PBEsol on r2SCAN geometries run on Nb4N3 (I4/mmm), dissolved Sc, rich limits set by the pure elements or spontaneous vacancies, ignoring other compounds (remark: the same calculation in r2SCAN missed its lab check) finished: equilibrium activation energy Q for diffusion via Nb vacancies in the Nb-rich limit, measured from its lowest-energy site = 5.90 eV, equilibrium activation energy for diffusion by the Nb vacancy mechanism, relative to its most stable site (N-rich limit) = 3.87 eV
LAK with a full core hole on r2SCAN geometries run on amorphous InGaZnO4 of low density (5.53 g/cm³), O atom (neighbours Ga at 1.77 Å (which has 3 O), In at 2.18 Å (5 O), In at 2.21 Å (5 O); 2.66 Å from the defect) at an O vacancy (charge +2; the missing O was bonded to 1 In, 1 Ga and 2 Zn; nearest metals Ga at 2.4 Å, In at 2.5 Å, Zn at 2.5 Å, Zn at 2.8 Å and Ga at 3.2 Å) (remark: such values missed their lab check; a learned potential made the glass) finished: defect-induced shift of the same atom's O K-edge onset = -0.83 eV, O K-edge NEXAFS centroid shift referenced to the same atom without the defect = -0.20 eV
r2SCAN + Kubo-Greenwood on PBEsol geometries run on molybdenum (Im-3m), random distribution of Ti on the Mo sublattice, 12.0 per 100 lattice sites, atoms at rest, averaged over directions (remark: the extrapolation to zero broadening is over 20% unsure) finished: residual resistivity ρ_0 = 9.8 μΩ cm, residual resistivity per unit defect concentration = 0.82 μΩ cm per % of sites
harmonic transition-state theory on optB88-vdW//rev-vdW-DF2 run on the reaction Sc(N(CH3)2)3* → Sc(N(CH3)2)2* + N(CH3)2* on Al/Sc-terminated Al3Sc(111) precovered with 5.4 C2H5 per nm², 2.03 nm² cell (remark: the same calculation in rev-vdW-DF2 missed its lab check on clean surfaces' barriers; the layer rearranges into a higher form than its reference, and a lower one may exist; may be too fast, as any rise to the separated fragments isn't counted) finished: base-10 logarithm of the forward reaction rate constant in s⁻¹ at 200 °C = -10.1, base-10 logarithm of the forward reaction rate constant in s⁻¹ at 300 °C = -6.6, base-10 logarithm of the forward reaction rate constant in s⁻¹ at 400 °C = -4.1, log10 of the reactive sticking coefficient at 300 °C, neglecting site blocking by the layer = -14.1